Simulation summary

With r2SCAN meta-GGA, we obtain for Sc<sub>2</sub>InAlN<sub>4</sub> (#160) (+0.75% isotropic strain within the (0001) plane) a strain component in the direction normal to (0001) of -0.314 %. With r2SCAN meta-GGA, we obtain for palmierite-type Ba<sub>3</sub>V<sub>2</sub>O<sub>8</sub> (-1.5% isotropic strain within the (0001) plane) a strain component in the direction normal to (0001) of 1.056 %. With r2SCAN meta-GGA, we obtain for CaAu<sub>2</sub>AgZn<sub>2</sub> (#164) (-1% isotropic strain within the (0001) plane) a strain component in the direction normal to (0001) of 1.336 %. Calculations on Zr₂SSeTe₂ (P3m1) ((0001) biaxial strain, ε = -2%) with r2SCAN+rVV10 yield a strain component in the direction normal to (0001) of 1.292 %. With r2SCAN meta-GGA, we obtain for ordered Mg<sub>0.5</sub>Zn<sub>0.5</sub>S (#156) (-1.2% isotropic strain within the (0001) plane) a strain component in the direction normal to (0001) of 0.874 %. With HSE06 hybrid DFT, we obtain for Ga<sub>4</sub>AlPAs<sub>4</sub> (#160) (-1.5% isotropic strain within the (0001) plane) a strain component in the direction normal to (0001) of 0.684 %. Calculations on HP-Bi<sub>2</sub>O<sub>3</sub> (-0.8% isotropic strain within the (0001) plane) with r2SCAN meta-GGA yield a strain component in the direction normal to (0001) of 0.139 %. With HSE06 hybrid DFT, we obtain for Cd<sub>5</sub>ZnSSe<sub>5</sub> (#146) (+1% isotropic strain within the (0001) plane) a strain component in the direction normal to (0001) of -0.820 %. With r2SCAN meta-GGA, we obtain for RhPtNiAl<sub>3</sub> (#156) (-4.5% isotropic strain within the (0001) plane) a strain component in the direction normal to (0001) of 4.508 %. With r2SCAN+D3(BJ), we obtain for NiSe<sub>2</sub> (#164) (-1.2% isotropic strain within the (0001) plane) a strain component in the direction normal to (0001) of 1.535 %. With r2SCAN meta-GGA, we obtain for CaSnO3 (R-3) (-1% biaxial strain in the (0001) plane) a strain component in the direction normal to (0001) of 0.899 %. Calculations on Ti<sub>5</sub>S<sub>2</sub>Se<sub>6</sub>Te<sub>2</sub> (#156) (+2% isotropic strain within the (0001) plane) with r2SCAN+rVV10 yield a strain component in the direction normal to (0001) of -1.310 %. With r2SCAN meta-GGA, we obtain for Mg<sub>2</sub>Cd<sub>4</sub>S<sub>3</sub>Se<sub>3</sub> (#156) (+1% isotropic strain within the (0001) plane) a strain component in the direction normal to (0001) of -0.921 %. Calculations on MoTe<sub>2</sub> (#187) (+2% isotropic strain within the (0001) plane) with r2SCAN+rVV10 yield a strain component in the direction normal to (0001) of -0.674 %. With r2SCAN meta-GGA, we obtain for Sc<sub>2</sub>ZnAl<sub>3</sub> (#166) (+1.5% isotropic strain within the (0001) plane) a strain component in the direction normal to (0001) of -0.608 %. Calculations on ZnInAsSe (#160) (-0.5% isotropic strain within the (0001) plane) with HSE06 hybrid DFT yield a strain component in the direction normal to (0001) of 0.289 %.